Calculated properties

When the ligand transfer F* + SiCl4 → Cl* + SiFCl3, which hands Cl to a top Y atom (originally bonded to 8 F) on YF3 surface with (010) orientation (in-plane supercell area: 1.66 nm2) is calculated with r²SCAN+rVV10, the new chlorine–yttrium bond length in the product is 2.74 angstrom.